Simulation summary

Within r2SCAN+rVV10, (cyclopentadienyl)tris(dimethylamido)hafnium adsorbed on a full inhibitor layer of methanesulfonic acid (bound by MeSO3H → CH3SO3* + ½ H2; 5.7 per nm²) on bare Ru(0001) surface (1.57 nm² of surface per supercell) (remark: not checked against measurements) is found to have a molecular adsorption energy, E(surface + molecule) − E(surface) − E(molecule) of -0.77 eV.
Within rev-vdW-DF2//r2SCAN+rVV10, bis(ethylbenzene)molybdenum adsorbed on a full inhibitor layer of acetic acid (bound by AcOH + OH* → C2H3O2* + H2O; 5.4 per nm²), less one molecule per cell, on amorphous Al2O3 with 7.2 OH per nm² (1.11 nm² cell) (remark: not checked against measurements; one patch of a glass that a learned potential made; the reference layer relaxed to a lower form; the slab has a lower form) is found to have a molecular adsorption energy, E(surface + molecule) − E(surface) − E(molecule) of -0.57 eV.
(cyclopentadienyl)tris(dimethylamido)hafnium adsorbed on a full inhibitor layer of 1,2,4-triazole (bound by triazole + NH2* → C2H2N3* + NH3; 3.4 per nm²) on non-crystalline Si3N4 with 4.3 surface NH2 and 4.3 surface NH per square nanometer (1.16 nm² of surface per supercell) was studied in rev-vdW-DF2//r2SCAN+rVV10 (remark: not checked against measurements; one patch of a glass that a learned potential made; the slab has a lower form), where its molecular adsorption energy, E(surface + molecule) − E(surface) − E(molecule) equals -0.74 eV.
Within r2SCAN+rVV10, bis(ethylcyclopentadienyl)ruthenium adsorbed on a full inhibitor layer of ethanol (bound by EtOH → C2H5O* + ½ H2; 4.7 per nm²) on bare Cu(111) surface (1.48 nm² of surface per supercell) (remark: not checked against measurements) is found to have a molecular adsorption energy, E(surface + molecule) − E(surface) − E(molecule) of -0.58 eV.
Within rev-vdW-DF2//r2SCAN+rVV10, MoCl5 adsorbed on a full inhibitor layer of isopropanol (bound by iPrOH → C3H7O* + ½ H2; 3.9 per nm²) on bare Mo(110) surface (1.54 nm² of surface per supercell) (remark: not checked against measurements; the inhibitors move aside, over an unknown barrier) is found to have a molecular adsorption energy, E(surface + molecule) − E(surface) − E(molecule) of -4.37 eV.
Within optB88-vdW//r2SCAN+rVV10, bis(ethylbenzene)molybdenum adsorbed on a full inhibitor layer of acetic acid (bound by AcOH → C2H3O2* + ½ H2; 7.4 per nm²), less one molecule per cell, on bare W(110) surface (1.48 nm² of surface per supercell) (remark: not checked against measurements) is found to have a molecular adsorption energy, E(surface + molecule) − E(surface) − E(molecule) of -0.80 eV.
Within HSE06-D3(BJ)//r2SCAN+rVV10, bis(ethylcyclopentadienyl)ruthenium adsorbed on a full inhibitor layer of butyltrihydroxysilane (bound by Si(nBu)(OH)3 → SiC4H11O3* + H*; 2.8 per nm²), less one molecule per cell, on SiOCH model surface of methylated a-SiO2 (2.8 Si-CH3/nm², 1.4 OH/nm²) (1.45 nm² of surface per supercell) (remark: not checked against measurements; one patch of a glass that a learned potential made; the slab may have a lower form) is found to have a molecular adsorption energy, E(surface + molecule) − E(surface) − E(molecule) of -0.96 eV.
Within rev-vdW-DF2//r2SCAN+rVV10, HfCl4 adsorbed on a full inhibitor layer of (dimethylamino)trimethylsilane (bound by SiMe3(NMe2) + H* → SiC3H9* + C2H7N; 3.4 per nm²), less one molecule per cell, on amorphous InGaZnO4 with 6.9×10¹⁴ OH/cm² (1.16 nm² of surface per supercell) (remark: not checked against measurements; it binds more strongly between the inhibitors; one patch of a glass that a learned potential made; the slab has a lower form) is found to have a molecular adsorption energy, E(surface + molecule) − E(surface) − E(molecule) of -0.43 eV.
HfCl4 adsorbed on a full inhibitor layer of acetic acid (bound by AcOH → C2H3O2* + H*; 3.2 per nm²), less one molecule per cell, on clean TiSi2(001) with the C54 structure (1.57 nm² of surface per supercell) was studied in rev-vdW-DF2//r2SCAN+rVV10 (remark: not checked against measurements; the slab has a lower form), where its molecular adsorption energy, E(surface + molecule) − E(surface) − E(molecule) equals -2.23 eV.
Isopropoxodimethylaluminium adsorbed on O-terminated TiN(111) with 1 ML O on the sites of the next N layer and H on 1/3 of the O atoms (0.93 nm² of surface per supercell) was studied in RPBE//r2SCAN+rVV10 (remark: not checked against measurements), where its molecular adsorption energy, E(surface + molecule) − E(surface) − E(molecule) equals 0.19 eV.
HfCl4 adsorbed on a full inhibitor layer of (dimethylamino)trimethylsilane (bound by SiMe3(NMe2) + H* → SiC3H9* + C2H7N; 2.5 per nm²), less one molecule per cell, on amorphous HfO2 with 6.7×10¹⁴ OH/cm² (1.19 nm² of surface per supercell) was studied in r2SCAN+rVV10 (remark: not checked against measurements; includes a rearrangement of the surface; one patch of a glass that a learned potential made), where its molecular adsorption energy, E(surface + molecule) − E(surface) − E(molecule) equals -2.41 eV.
Acetic acid adsorbed on wz-CoO(0001) with 5.7 bridging OH nm⁻², as a model of the native oxide on cobalt (1.40 nm² of surface per supercell) was studied in rev-vdW-DF2//r2SCAN+rVV10 (remark: not checked against measurements; this method nearly closes the oxide's gap), where its molecular adsorption energy, E(surface + molecule) − E(surface) − E(molecule) equals -0.67 eV.